{"compound": "4H-silicon carbide", "system": "Si-vacancy-assisted migration of Si-site B, path: the lowest for long-range travel within one plane, charge 0", "method": "DFT-r2SCAN", "remark": "a rival form or path lies close; the supercell may bias an open shell's anisotropy; not checked against measurements", "rate of change of the diffusion barrier with equibiaxial tensile strain in the (001) plane [meV/%]": -270, "minimum strain derivative of the migration barrier over orientations, uniaxial stress along [100] (tensile strain positive) [meV/%]": -250, "largest (most positive) strain coefficient of the migration energy among orientations, under uniaxial tension along [100] [meV/%]": -33}
{"compound": "ordered Hf0.5Zr0.5O2", "space_group": "Pc", "system": "migration of the Fe interstitial, an ordered alloy, path: the lowest for long-range travel along one line, charge 0", "method": "DFT-HSE06", "remark": "a rival form or path lies close; the supercell may bias an open shell's anisotropy; not checked against measurements", "rate of change of the diffusion barrier with equibiaxial tensile strain in the (001) plane [meV/%]": -101, "slope of the hopping barrier versus tensile strain for uniaxial loading along [100] [meV/%]": -57}